A surface N atom (bonded to 2 H, N and Al; donating 2 H bonds to N; level with the adsorbate-free surface's top heavy atom) beside reacted F2 (split into HF (with H from the slab, with no bond to the surface) and F (on Al)) on AlN(0001) slab with a mixed top termination of 75% Al–NH₂ and 25% Al–NH₃ (1.00 nm⁻² coverage) was studied in r2SCAN ΔSCF on r2SCAN+rVV10 geometries (remark: its lab check passed, but had no case like this; the slab has an unscreened polarization field; other products may be lower), where its final-state contribution to the N 1s core-level shift relative to the substrate peak equals 0.97 eV.